{"formula": "ZnAl2Se4 (zinc aluminum selenide)", "sg": "Pm", "xc": "r2SCAN+rVV10", "electron effective mass [mₑ]": 0.20}
{"formula": "Cs2U3H4P6O20", "sg": "C2/m", "xc": "r2SCAN+U", "electron effective mass [mₑ]": 19.00}
{"formula": "V5MgO12", "sg": "P1", "xc": "r2SCAN+U", "electron effective mass [mₑ]": 3.60}
{"formula": "6H-rubidium zinc fluoride", "xc": "r2SCAN", "electron effective mass [mₑ]": 0.48}